Simulation summary

crystal  case  theory  remark  net Ni growth per cycle (100 °C) [atoms/nm²]  net Ni growth per cycle (200 °C) [atoms/nm²]
thermal ALD of Ni on Ni(111) from Ni(Me-amd)2, then H2  doses: 10 Pa for 2 s then 100 Pa for 10 s, with 5 s purges, Me-amd: N,N'-dimethylacetamidinate  a mean-field microkinetic model on rev-vdW-DF2 (worse than guessing on published processes)  this model missed its lab check; the model has no sink for the precursor's carbon, so any that stays limits growth; no growth of Ni; that may be false, as this functional puts deposition too far uphill  0.00  0.00